[r²SCAN, of the electrons alone, at long wavelengths] strontium thiocyanate in C2/m: real part of the refractive index = 1.787, linear birefringence = 0.495
[DFT (r2SCAN)] Li4BaCd in Cmcm: density = 2.81 g/cc, signed distance to the hull of all other phases (positive above) = 19 meV/atom, cohesive energy = 1.68 eV per atom, N(E_F) = 0.64 per eV per atom
[r²SCAN+rVV10] BiB3S6 in P-6c2: formation energy from the elements = -0.44 eV per atom
[DFT (r2SCAN)] NiZrSe2 in P3m1: formation energy from the elements = -1.11 eV per atom